DFT results

Task: estimate the WC result for CrIr5 [Cmmm] (spins up-up-down) (remark: doubtful: it includes the strain energy of another functional's geometry).
Answer: energy relative to the parallel start 64.12 meV per Cr atom

Q: What does r2SCAN give for B20 CrGe [P213] (spins tetrahedral) (remark: doubtful)?
A: The energy relative to the parallel start is -64.41 meV per Cr atom.

Task: estimate the Hartree-Fock result for monoclinic CrTlIO6 [C2, #5] (120° spiral spin structure) (remark: doubtful: the k-mesh, or the interpolation on it, may be too coarse).
Answer: energy relative to the parallel start -4.219 meV per Cr atom

Q: What does LDA give for cubic BaCrF6 (barium chromium fluoride) [Fm-3m, #225] (120° spiral spin structure) (remark: doubtful: it includes the strain energy of another functional's geometry)?
A: The energy relative to the parallel start is 3.894 meV per Cr atom.